First-principles data

- TiSnS₂Se₂ (space group P3m1, #156): PBE+D3(BJ) lattice constant a 3.588 Å, lattice constant c 11.84 Å
- Hf₂ZrSe₄Te₂ (space group P3m1, #156), I-on-Se substitution (I_Se) (site 4 of 4), substitution level 1/16: DFT-LDA density of states within about 0.4 eV of the Fermi level 0.297 states/eV per atom
- GeSiCSn (space group P3m1), (11-20) surface, 5.6 Å film: RPBE computed band gap 0.00 eV
- TiCrC₂ (space group R3̄m, #166): DFT (PBEsol) formation energy -0.44 eV/atom
- alpha-AgAlO₂, neutral vacancy on the Ag sublattice (V_Ag), supercell size: 28 atoms: TPSS net spin moment of the cell 1 μB, largest spin moment on one atom 0.094 μB
- MgZn₄S₃O₂ (space group Imm2, #44): MACE-MPA-0 (machine-learned potential) shear modulus (Hill average) 32.81 GPa, Young's modulus (Hill average) 86.34 GPa, highest zone-centre vibration of the computed cell 493.4 cm⁻¹, energy of mixing from MgZn4O5 and MgZn4S5 in the Imm2 structure 47.58 meV/atom, Poisson's ratio (Hill average) 0.316, longitudinal speed of sound in a polycrystal 5.466 km/s
- Fe₃Sn(0001) slab (space group P6₃/mmc, #194), 4.3 Å thick: DFT (PBEsol) work function 4.59 eV
- Sb₂Se₃ (space group Pnma, #62), free-standing 2D crystal, 2 ML: r2SCAN+D4 electron affinity 4.19 eV; vs measured: Sb2Se3 (Pnma): electron affinity = 4.15 eV
- ZrTiN₂O (space group Cc, #9): r2SCAN+rVV10 mean electron effective mass 1.34 m_e
- In₂GaS₃, free-standing 2D crystal: PBE0@PBE (remark: doubtful) electron affinity 3.89 eV
- tetragonal rutile SnO₂(100) slab, 11.9 Å thick: hybrid DFT (HSE06) computed band gap 2.95 eV; vs measured: bulk SnO2 (rutile, P42/mnm): band gap = 3.5 eV
- MgIn₃Pt₄Zn₄ (space group Pmm2, #25): PET-MAD-S 1.6 (machine-learned potential) volume 16.7 Å³/atom